DFT results

Q: What does r2SCAN with half a core hole give for an O atom (neighbours Zn at 1.92 Å (which has 4 O), Zn at 1.93 Å (4 O), Zn at 2.02 Å (3 O), Zn at 2.06 Å (5 O); 3.53 Å from the defect) at an O vacancy (charge 0; the missing O was bonded to 1 Ga and 3 Zn; nearest metals Zn at 1.7 Å, Zn at 1.8 Å, Zn at 1.9 Å, Ga at 3.0 Å and Zn at 3.2 Å) in amorphous ternary oxide containing gallium and zinc in a mole ratio of 1 to 2 (1 eV broadening, energy scale calibrated to ZnO's measured peak) (remark: such values missed their lab check; a learned potential made the glass; includes a lasting rearrangement of the glass)?
A: The O K-edge absorption onset at a cross section of 0.25 Mb is 531.71 eV, the centroid energy of the O K-edge absorption spectrum between 528 and 548 eV is 538.91 eV, the X-ray absorption peak energy E_p (O K edge, 1st of 2 peaks) is 537.4 eV and the position of the 2nd of 2 oxygen K-edge absorption peaks is 545.4 eV.

Task: estimate the r2SCAN with a full core hole result for an O atom (of a hydroxyl; neighbours Zn at 2.03 Å (which has 4 O), In at 2.23 Å (5 O), In at 2.24 Å (6 O); H at 0.969 Å; 0.97 Å from the defect) at interstitial H (charge +1; as a hydroxyl; nearest metals Zn at 2.3 Å, In at 2.4 Å, In at 2.6 Å, In at 2.7 Å and In at 3.5 Å) in amorphous 3:2:1 indium-gallium-zinc oxide (1 eV broadening, energy scale calibrated to ZnO's measured peak) (remark: such values missed their lab check; a learned potential made the glass).
Answer: O K-edge absorption onset at a cross section of 0.25 Mb 533.21 eV, centroid energy of the O K-edge absorption spectrum between 528 and 548 eV 539.31 eV, X-ray absorption peak energy E_p (O K edge, 1st of 3 peaks) 534.6 eV, position of the 2nd of 3 oxygen K-edge absorption peaks 539.1 eV and energy of the 3rd of 3 peaks in the O K-edge XAS spectrum 541.5 eV

Q: What does LAK with a full core hole on r2SCAN geometries give for an O atom (neighbours In at 2.10 Å (which has 6 O), In at 2.19 Å (6 O), In at 2.29 Å (6 O), In at 2.39 Å (6 O)) in amorphous ternary oxide containing indium and zinc in a mole ratio of 5 to 1 (defect-free, quenched sample 6, 1 eV broadening, energy scale calibrated to ZnO's measured peak) (remark: such values missed their lab check; a learned potential made the glass)?
A: The O K-edge absorption onset at a cross section of 0.25 Mb is 531.06 eV, the centroid energy of the O K-edge absorption spectrum between 528 and 548 eV is 538.14 eV, the X-ray absorption peak energy E_p (O K edge, 1st of 5 peaks) is 532.4 eV, the position of the 2nd of 5 oxygen K-edge absorption peaks is 535.9 eV, the energy of the 3rd of 5 peaks in the O K-edge XAS spectrum is 538.3 eV and the O K-edge XAS peak position (4th of 5 peaks) is 540.7 eV.

Task: estimate the r2SCAN with half a core hole result for an O atom (neighbours Zn at 1.83 Å (which has 3 O), Zn at 1.87 Å (4 O), Zn at 1.89 Å (4 O)) in amorphous ternary oxide containing gallium and zinc in a mole ratio of 2 to 1 (defect-free, quenched sample 6, 1 eV broadening, energy scale calibrated to ZnO's measured peak) (remark: such values missed their lab check; a learned potential made the glass).
Answer: O K-edge absorption onset at a cross section of 0.25 Mb 531.93 eV, centroid energy of the O K-edge absorption spectrum between 528 and 548 eV 539.19 eV, X-ray absorption peak energy E_p (O K edge, 1st of 2 peaks) 535.9 eV and position of the 2nd of 2 oxygen K-edge absorption peaks 542.0 eV

Task: estimate the LAK with a full core hole on r2SCAN geometries result for an O atom (neighbours Zn at 1.97 Å (which has 4 O), In at 2.07 Å (5 O), Zn at 2.07 Å (4 O), In at 2.20 Å (5 O)) in amorphous InGaZnO₄ quenched at 270 K/ps (defect-free, quenched sample 5, 1 eV broadening, energy scale calibrated to ZnO's measured peak) (remark: such values missed their lab check; a learned potential made the glass).
Answer: O K-edge absorption onset at a cross section of 0.25 Mb 531.83 eV, centroid energy of the O K-edge absorption spectrum between 528 and 548 eV 538.34 eV, X-ray absorption peak energy E_p (O K edge, 1st of 3 peaks) 533.5 eV, position of the 2nd of 3 oxygen K-edge absorption peaks 536.4 eV and energy of the 3rd of 3 peaks in the O K-edge XAS spectrum 543.6 eV

Task: estimate the LAK with a full core hole on r2SCAN geometries result for an O atom (neighbours Zn at 1.89 Å (which has 4 O), In at 2.19 Å (6 O), In at 2.21 Å (5 O), In at 2.27 Å (5 O); 3.0 Å from the defect) at an O vacancy (charge 0; the missing O was bonded to 3 In and 1 Zn; nearest metals In at 2.0 Å, In at 2.1 Å, Zn at 2.5 Å, In at 2.7 Å and Zn at 2.9 Å) in amorphous 3:1:1 indium-gallium-zinc oxide (1 eV broadening, energy scale calibrated to ZnO's measured peak) (remark: such values missed their lab check; a learned potential made the glass; it may ionize in a larger cell).
Answer: O K-edge absorption onset at a cross section of 0.25 Mb 531.35 eV, centroid energy of the O K-edge absorption spectrum between 528 and 548 eV 537.83 eV, X-ray absorption peak energy E_p (O K edge, 1st of 2 peaks) 533.7 eV and position of the 2nd of 2 oxygen K-edge absorption peaks 538.0 eV

Task: estimate the LAK with a full core hole on r2SCAN geometries result for a random O atom in amorphous ternary oxide containing indium and zinc in a mole ratio of 1 to 2 (defect-free) (remark: such values missed their lab check; a learned potential made the glass).
Answer: onset energy E_onset of the O K absorption edge at 0.25 Mb (average of 56 site values, 1 eV broadening, calibrated against the measured ZnO peak) 531.70 eV, O K-edge XANES onset energy (minimum across 56 sites, 0.25 Mb cross-section criterion, 1 eV broadening, energy scale aligned with the measured ZnO peak) 530.97 eV, O K-edge onset (σ = 0.25 Mb, 1 eV broadening, calibrated to expt. ZnO peak, max. of 56 sites) 532.45 eV, O K-edge NEXAFS onset scatter (1σ, N = 56 sites) 0.30 eV, photon energy at which the O K-edge cross-section first reaches 0.25 Mb, averaged over the 4 sites bonded to 2 In and 1 Zn (1 eV broadening, calibrated to the measured ZnO peak) 531.31 eV and photon energy at which the O K-edge cross-section first reaches 0.25 Mb, averaged over the 17 sites bonded to 2 In and 2 Zn (1 eV broadening, calibrated to the measured ZnO peak) 531.63 eV

Q: What does r2SCAN with half a core hole give for an O atom (neighbours Ga at 1.84 Å (which has 4 O), Zn at 1.89 Å (4 O), Zn at 2.07 Å (4 O)) in amorphous Ga-Zn oxide (Ga:Zn = 1:1) (defect-free, quenched sample 7, 1 eV broadening, energy scale calibrated to ZnO's measured peak) (remark: such values missed their lab check; a learned potential made the glass)?
A: The O K-edge absorption onset at a cross section of 0.25 Mb is 532.07 eV, the centroid energy of the O K-edge absorption spectrum between 528 and 548 eV is 538.79 eV, the X-ray absorption peak energy E_p (O K edge, 1st of 4 peaks) is 535.2 eV, the position of the 2nd of 4 oxygen K-edge absorption peaks is 537.8 eV, the energy of the 3rd of 4 peaks in the O K-edge XAS spectrum is 539.9 eV and the O K-edge XAS peak position (4th of 4 peaks) is 544.9 eV.